Calculated properties

## tetragonal La16MnCu15Sb32 (space group I-42m, No. 121)
GGA-PBEsol results
crystallographic density Dx: 7.68 g/cm³
decomposition energy (negative if stable): 6 meV per atom
density of states at the Fermi energy: 0.31 per eV per atom

## defect chalcopyrite ZnAl2Te4
HSE results
mean atomic volume: 31.1 Å³ per atom

## Sb2OF8 (space group C2/c)
r2SCAN+rVV10, harmonic results
minimum optical phonon frequency at q = 0 (r2SCAN, imaginary given as negative): 25 cm^-1
r2SCAN maximum zone-center phonon frequency without the nonanalytic correction: 881 cm^-1
lowest cell-doubling phonon frequency (r2SCAN, negative if imaginary): 17 cm^-1
largest imaginary phonon frequency (r2SCAN, given as negative, 0 if none): 0 cm^-1
maximum phonon wavenumber at the r2SCAN level: 901 cm^-1
first moment of the normalized r2SCAN phonon density of states: 326 cm^-1

## tetragonal Ho2Au2In (space group P4/mbm, No. 127)
r²SCAN results
shear elastic modulus: 36 GPa
Young's modulus: 97 GPa

## orthorhombic CdAlSbSe (space group Pmn2_1, No. 31)
r²SCAN results
crystallographic density Dx: 4.89 g/cm³
decomposition energy (negative if stable): -23 meV per atom
E_coh: 2.98 eV per atom

## Ce2Si2O7 (space group P21/c)
r²SCAN results
remark: the magnetic order is undecided
maximum local magnetic moment: 0.95 μB
magnetic polarization J: 0.15 T
energy of the lowest non-ferromagnetic order relative to the ferromagnetic state: 0.0 meV per magnetic atom

## FePdSb6 (space group Pn-3)
r2SCAN+rVV10 results
E_f: -0.15 eV per atom

## AlB2-type ThSi2
r²SCAN results
E_f: -0.63 eV per atom
experiment: formation enthalpy = -174.1 kJ/mol (hexagonal, 298 K)

## orthorhombic TaIrSi (space group Pnma, No. 62), (210) surface
the study of adsorption in BEEF-vdW (on RPBE's structures) results
Bayesian error estimate for the CO adsorption energy (BEEF-vdW): 0.18 eV

## cubic Y3InO (space group Pm-3m, No. 221)
r²SCAN results
B0: 87 GPa

## tetragonal Mg5TeS4 (space group I4/mmm, No. 139)
TDDFT on the F centre (PBE0, in an embedded cluster) results
mean F-center absorption energy (TDDFT): 3.06 eV
lowest F-center absorption energy (TDDFT): 2.97 eV
energy splitting ΔE of the F center's optical absorption band in TDDFT: 0.12 eV

## Ni2GaO4 (space group Fd-3m)
GGA-PBEsol results
shear elastic modulus: 59 GPa
Young's modulus: 162 GPa

## Au5Sn4 (space group I4/m)
r2SCAN+rVV10 results
magnetization M: 0.00 μ_B/atom

## monoclinic HfSnO4 (space group P2/c, No. 13)
r²SCAN results
area-averaged γ of the equilibrium crystal shape (ECS): 1.49 J/m^2
area fraction of the dominant facet family in the Wulff shape: 29 %
equilibrium morphology flatness: 1.06
elongation of the Wulff shape: 1.093
sphericity (Wulff construction): 0.94
formation energy E_f of 5 nm NPs: -2.676 eV per atom

## triclinic Ca16Sn15AsO48 (space group P-1, No. 2)
r²SCAN results
shear elastic modulus: 88 GPa
Young's modulus: 225 GPa

## Cu2InAlSe4 (space group I-4)
r²SCAN results
mean atomic volume: 23.0 Å³ per atom

## Ba7SrTi8O24 (space group I4mm)
derived from a search for surface states (r2SCAN) results
remark: may differ on a face or cut of like energy
surface band gap as a percentage of the bulk gap at the semi-local level: 87 %

## monoclinic B4C (space group Cm, No. 8)
the study of doping limits (r2SCAN, against HSE06's band edges) results
n-type Fermi-level pinning position below the conduction band edge: 2.33 eV
p-type doping limit above the VBM: -0.58 eV
max(n-type doping limit below CBM, p-type doping limit above VBM): 2.33 eV

## triclinic Sb8Se9S3 (space group P-1, No. 2), Ni atom occupying a Sb lattice site (NiSb)
r2SCAN+rVV10, against HSE06's band edges results
donor energy level below the bottom of the conduction band: 1.39 eV
acceptor ionization energy: 0.39 eV
deepest defect level measured from the nearest band edge: 0.39 eV

## orthorhombic Ba2SiS4 (space group Pnma, No. 62)
r2SCAN+rVV10 results
hole polaron level depth (ε_pol − E_VBM): 1.21 eV
self-trapping energy for holes: 0.39 eV

## orthorhombic Ta3GaN (space group Cmcm, No. 63), (130) surface
r²SCAN results
r²SCAN adsorption energy E_ads of molecularly adsorbed H2: -0.43 eV

## Ba4Nb2O9 (space group P321)
derived from HSE06, and from the study of self-trapping (r2SCAN, with the carrier's self-interaction removed), with any spin-orbit correction results
calculated band gap (including any spin-orbit correction) minus the self-trapped electron level depth: 3.53 eV

## monoclinic Li3MgAl2 (space group P2_1/m, No. 11)
r2SCAN+rVV10 results
magnetization M: 0.00 μ_B/atom

## MgHgSn2P4 (space group I-4)
evGW0 from r2SCAN results
minimum vertical QP gap in eigenvalue-only self-consistent GW with fixed W (evGW0): 1.38 eV